Computed values

| compound | symmetry | case | theory | remark | result |
|---|---|---|---|---|---|
| Zr0.9Hf0.1O2 | P2_1/c, #14 | random-alloy phase | DFT (r2SCAN) | - | E_form -3.75 eV atom⁻¹ |
| PbTeS (S content 37.1%) | Fm-3m, #225 | random-alloy phase | hybrid DFT (HSE06) | - | computed bandgap 1.05 eV |
| Cu2Ga2SeS3 | C2, #5 | (11-1) face, Cu-terminated, with GaS2 beneath, from the bulk band edges | hybrid DFT (HSE06) | - | CBM depth below vacuum 3.95 eV |
| MnP-type PtGe | Pnma | (101) surface, ending in Ge over Ge and 2 Pt | DFT (r2SCAN) | - | tensile surface stress τ averaged over in-plane directions 3.3 N/m |
| La2Mn3Cu9P7 | P-6, #174 | (21-31) face, P-terminated, with Mn2CuP3 beneath | DFT (r2SCAN) | - | electron work function 4.09 eV |
| CuPdSbS3 | P2_12_12_1, #19 | Pd-on-Sb antisite | r2SCAN with HSE06 band edges | further charges may be stable | unpaired electron number in the q = 0 state 1; unpaired electron number in the q = -1 state 0.00 |
| Pd3(AsO4)2 | P-1, #2 | (011) face, Pd-terminated, with 2 O beneath, from the bulk band edges | hybrid DFT (HSE06) | - | valence band maximum below the vacuum level 7.57 eV |
| rhombohedral Cr2Se3 | - | (10-10) face, Cr2Se3-terminated, with Cr2Se3 beneath | DFT (r2SCAN) | - | electron work function 5.29 eV |